When FrNa2S4Sb (space group I-42m) is calculated with DFT-PBEsol, the c13 is 12.79 GPa, the c33 is 24.92 GPa, the c44 is 6.38 GPa, the ν_H is 0.320, the longitudinal wave speed c_L in a polycrystal is 3.030 km/s and the transverse elastic wave velocity in the polycrystal is 1.560 km/s. We ran DFT-HSE06 on neutral copper in an interstitial position (Cu_i) in barium strontium aluminum oxide (BaSrAl4O8) (space group P-31m) (42-atom cell) and found that its computed largest energy gap near the Fermi level is 4.314 eV and its computed energy separation between the highest filled and lowest empty states is 0.000 eV. We ran HISS on barium copper oxide (Ba2CuO3) (space group Immm) and found that its density of electronic states g(E) within roughly 0.4 eV on either side of the Fermi level is 0.085 states/eV per atom. We ran DFT-HSE06 on a (100)-oriented surface of strontium scandium bismuth sulfide (Sr2Sc2Bi2S) (space group I4/mmm) (7.3 Å film) and found that its work function is 3.0 eV. We ran DFT-r2SCAN on the Mg-Co-Ga compound MgCoGa2 (space group P2_1/c) and found that its density of electronic states g(E) within roughly 0.4 eV on either side of the Fermi level is 0.346 states/eV per atom. When a silicon dopant on a nitrogen site (SiN) (site 5 of 8) in indium aluminum nitride (InAl7N8) (space group Pm) (1 in 16) is calculated with DFT-PBEsol, the substitutional energy is 8.1 eV. When a (10-10)-oriented surface of calcium nickel antimonide (Ca6NiSb2) (space group P-62m) (7.1 Å film) is calculated with DFT-PBEsol, the density of electronic states g(E) within roughly 0.2 eV on either side of the Fermi level is 0.573 states/eV per atom. When K substituting for Sr in BaSrZnAl (space group R3m) (1 in 7) is calculated with DFT-PBEsol, the substitutional energy is 0.8 eV. We ran SevenNet-0 (machine-learned potential) on Ge3Ir4SiZr4 (space group Pm) and found that its K_0 is 171 GPa. We ran r²SCAN+D3(BJ) on a (010)-oriented surface of BiISe (space group Pnma) (4.2 Å film) (remark: doubtful: it includes the strain energy of another functional's geometry) and found that its surface formation energy is 0.3 J m-2. We ran DFT (LDA) on Cs2CdAsH (space group P21/m) (remark: doubtful: it includes the strain energy of another functional's geometry) and found that its formation energy is -0.3 eV/atom. When a nitrogen dopant on an oxygen site (NO) (site 8 of 8) in tantalum niobium oxide (Ta3NbO10) (space group Cm) (5% N) is calculated with GW (G₀W₀@r²SCAN), the computed largest energy gap near the Fermi level is 2.433 eV and the computed energy separation between the highest filled and lowest empty states is 2.433 eV.